According to r2SCAN, MgAl2Te4 in I-42m, No. 121 has an electronic permittivity by r2SCAN of 6.39. At the HSE06 level, RaGaGeH in P3m1 shows a computed band gap of 0.62 eV. According to optB88-vdW, Hg2SCN in C2/m, No. 12 has a volume of 23.0 Å³/atom. According to r²SCAN+rVV10, Ti8In4BN3 in P-3m1, No. 164 has a computed band gap of 0.00 eV. According to HSE06, iodine(I) bromide (IBr) in Cmcm, No. 63 has a computed band gap of 2.28 eV. According to r²SCAN+D4, WMo2Se6 in P-6m2 has a volume of 21.4 Å³/atom. According to PBEsol, RbNa3Mg4F12 in Cmcm has a computed band gap of 6.57 eV. At the r2SCAN level, RbAg(IO3)4 in C2, No. 5 shows a volume of 16.6 Å³/atom. At the r2SCAN level, thallous tungstate (Tl2WO4) in P-3m1, No. 164 shows a mean electron mass of 1.12 m_e. At the r²SCAN+rVV10 level, CsCaAlTe3 in Cmcm, No. 63 shows a density of 4.32 g/cm³, an energy above competing phases of 27 meV/atom and a cohesive energy of 3.66 eV/atom. According to r2SCAN, Rb2NiF6 in Fm-3m has an energy of formation of -2.50 eV/atom. According to HSE06, LiAs2O3I in P321 has a computed band gap of 3.30 eV.